Calculated properties

PBEsol gives CdZnS2 (space group P-4m2, #115) a formation energy of -0.7 eV per atom. PBEsol+D3 gives Ca4As2HI (space group R-3m, #166) an electron effective mass m* of 0.60 m_0. BEEF-vdW predicts that SrZnO2 (space group P3121) has a stiffness matrix element C13 of 61.08 GPa, a stiffness matrix element C33 of 119.5 GPa, a stiffness matrix element C44 of 28.46 GPa, a Poisson's ratio (Hill) of 0.358, a v_L (polycrystal) of 5.107 km s⁻¹ and a polycrystalline transverse sound velocity of 2.400 km s⁻¹. BEEF-vdW gives YIrZn (space group Cmcm, #63) a formation energy of -0.7 eV per atom. PBEsol predicts that Ta3MoSi2 (space group Cmmm, #65) has a formation energy of -0.3 eV per atom. rSCAN predicts that MgHfRuCu (space group F-43m, #216) has a calculated E_g of 0.0 eV. PET-MAD-S 1.6 (machine-learned potential) predicts that LiPbSeI (space group R3m) has a V/N of 29 Å^3/atom. PET-MAD-S 1.6 (machine-learned potential) gives WCo (space group Pmma, #51) ((001) biaxial strain, ε = -0.75%) an energy relative to the unstrained structure of 2.317 meV per atom and an avg. in-plane stress (+ = tension) of -3.865 GPa.